DFT results

With DD-PBE0 on HSE06 geometries, we obtain for a substitutional La impurity at the Zr site complexed with an O vacancy (LaZr–VO) in tetragonal ZrSiO4 [I4_1/amd, #141] (charge +2, spin 1/2, about C1 symmetry, nucleus: Si with 4 O at 1.60 to 1.65 Å, 1.65 Å from the atom with the most spin) (remark: the defect's images may have set the spin's place; the isotropic part lacks core polarization) a ²⁹Si a_iso of 25.9 MHz and a ²⁹Si anisotropic HFCC A_aniso (A∥ = A_iso + 2A_aniso) of -0.92 MHz.
Calculations on the gas-phase silylation MoOCl3 + SiH2Cl2 → MoO(SiHCl2)Cl2 + HCl with ωB97X-D3(BJ) yield a ΔS‡ (298 K, 1 bar, doublet path, vs. separated reactants) of -178.8 J/(mol K) and a ZPE correction to the doublet barrier height measured from the isolated reactants of -4.7 kJ mol⁻¹.
Calculations on Zn segregant at the Ta-terminated Ir(111)/WC-type TaN(0001) coincidence interface (one impurity atom per 1.02 nm², near-coincidence match of 16:13 surface cells, in-plane rotation 13.9°, misfit accommodated by straining TaN 2.7% and 2.7%) with DFT (r2SCAN) (remark: not checked against measurements; an idealized interface, with no sites tried inside the TaN) yield a segregation energy at the preferred site with respect to the substitutional position in bulk Ir (negative = exothermic) of -0.26 eV.
Calculations on the H-transfer step from adsorbed Ir(CH2CHCH2)3 to the Ir(111) surface, Ir(CH2CHCH2)3* → Ir(CH2CHCH2)2(CH2CHCH)* + H* with harmonic transition-state theory on RPBE//rev-vdW-DF2 yield a log10 of the reverse rate constant in s⁻¹ at 300 °C, per site at unit coverages of -6.1 and a log10 of the probability of reaction per surface impingement from the gas at 300 °C of -13.0.
With one-shot HSE06 on r2SCAN+rVV10 orbitals and geometries, we obtain for an unsupported 6-cation-layer (001) slab cleaved from ferroelectric o-ZrO2 (Pca21) (Hf-doped in the outermost cation plane of the positive polar face, 1 Zr replaced per 1×2 cell of 53 Å², 2 OH⁻ per cell added to that face and 2 H⁺ to the negative face, polar axis c) (remark: the same calculation in r2SCAN+rVV10 missed its lab check) a segregation energy from the film's middle (negative if favorable) of 0.003 eV per Hf.
With hybrid DFT (HSE06), we obtain for interstitial oxygen near the interface between amorphous HfO2 and the underlying amorphous InGa3Zn2O8 (2.5 Å from interface 1 inside amorphous HfO2, coordinated by 2 Hf + 1 O in the +2 charge state and by 3 Hf + 1 Zn in the -2 state) (remark: one site in one model; the defect moves or rebonds away from this site) a net magnetic moment (spin only) in charge state 0 of 0.00 μ_B, a shortest bond length of the O atom, to Zn, charge state 0 of 1.958 Å and an IAO atomic charge of O for the defect in charge state 0 of -0.92 e.
Calculations on F-43m AlAs containing 3.4×10²⁰ cm⁻³ of S_As defects (1.56% of As sites) (non-SOC calculation, ordered array of neutral impurities, host at its undoped r2SCAN lattice constants) with LAK on r2SCAN geometries (remark: the same calculation in HSE06 missed its lab check) yield a computed doped-minus-undoped band gap difference using the host-like band edges of -0.008 eV.
With rev-vdW-DF2, we obtain for N adsorbed on Al-terminated NiAl(100) (least strongly bound atom of the N adlayer (10.6 nm⁻², 7 per cell), lowest-energy site, other adatoms remaining on the surface) a frozen-host frequency of the lowest-lying of the three vibrational modes of the nitrogen atom of 331 1/cm, a ν_mid(N) (middle of 3 modes, fixed host) of 613 1/cm and a vibrational wavenumber of N in the frozen host (highest of its three modes) of 714 1/cm.